First-principles data

## a-SiO2 (1.4 free OH nm⁻²), etch step (*O)SiF3 + HF(g) + HF(g) → *OH + HF(g) + SiF4(g) (HF breaking the last Si-O back bond, with a second HF as the proton's relay; once the site has reacted with 2 HF), at the Si that starts bonded to F at 1.56, F at 1.57, F at 1.58 and O at 1.59 Å, whose 1.59 Å bond breaks, 1.45 nm² cell
HSE06-D3(BJ)//r²SCAN+rVV10 results
remark: one patch of a glass that a learned potential made; one site of one small amorphous model; the surface is metastable, as it has a lower form
calculated E_gap (thin slab, incl. surface states, before reaction): 6.79 eV
slab HOMO energy vs. vacuum before the reaction step: -8.91 eV
E_LUMO (slab, before reaction, vs. vacuum): -2.13 eV
calculated thin-slab band gap including surface states after the reaction step and removal of any gaseous product: 6.78 eV
E_HOMO − E_vac of the slab (after the step, any gaseous product desorbed): -8.41 eV
lowest unoccupied energy level of the slab relative to vacuum after the reaction step and removal of any gaseous product: -1.63 eV

## H-terminated Ge(100)-(2×1) (one H per dimer atom), etch step (*Ge)2Ge(OH)2 + H2O(g) + NH3(g) → (*Ge)Ge(OH)3 + *GeH + NH3(g) (H2O breaking the Ge-Ge back bond, with NH3 as the proton's relay; once the site has reacted with 1 H2O), 1.28 nm² cell
HSE06-D3(BJ)//r²SCAN+rVV10 results
remark: its k-points omit Γ, so the gap may be too wide
calculated E_gap (thin slab, incl. surface states, before reaction): 1.81 eV
slab HOMO energy vs. vacuum before the reaction step: -5.15 eV
E_LUMO (slab, before reaction, vs. vacuum): -3.34 eV
calculated thin-slab band gap including surface states after the reaction step and removal of any gaseous product: 1.85 eV
E_HOMO − E_vac of the slab (after the step, any gaseous product desorbed): -5.23 eV
lowest unoccupied energy level of the slab relative to vacuum after the reaction step and removal of any gaseous product: -3.38 eV